Simulation summary

Within HSE, double perovskite Ca₂NaIO₆ is found to have a calculated energy gap of 4.89 eV.